Simulation summary

Crystal, System, Theory, Remark, Result
dried amorphous SiO2 surface exposing strained Si sites (free OH density 1.4 nm⁻²), "reaction SiCl4 → SiCl3* + Cl* (opening one of the surface's Si-O bonds), 10 Pa gas pressure, 1.45 nm² cell", transition-state theory on rev-vdW-DF2//r2SCAN+rVV10, this method missed its lab check on sticking probabilities; one patch of a glass that a learned potential made; the slab has a lower form, "Arrhenius activation energy for reaction from the adsorbed state (250 °C) 0.63 eV; log10(k/s⁻¹) from the adsorbed state at 250 °C 5.7; log10(k_−1/s⁻¹) for the reverse step at 250 °C -0.8; log10 of the site-normalized forward reaction rate in s⁻¹ at 250 °C, treating the reaction as irreversible -2.4"
a-Si3N4 with an areal density of 4.3 per nm² for NH2 and 4.3 per nm² for NH, "reaction [CH3O3S]* + HfCl4 → Cl* + [CH3O3S]HfCl3 at a full inhibitor layer of methanesulfonic acid (bound by MeSO3H + NH2* → CH3SO3* + NH3; 3.4 per nm²), 10 Pa gas pressure, 1.16 nm² cell", transition-state theory on rev-vdW-DF2//r2SCAN+rVV10, "not checked against measurements; from a constrained structure, not a true saddle; its edge-sharing tetrahedra may be unusually reactive; one patch of a glass that a learned potential made; the slab has a lower form; with estimated vibrations", Arrhenius activation energy for reaction from the adsorbed state (250 °C) 1.93 eV; log10(k/s⁻¹) from the adsorbed state at 250 °C -5.5; log10(k_−1/s⁻¹) for the reverse step at 250 °C 1.5; log10 of the reactive uptake coefficient at 250 °C -12.4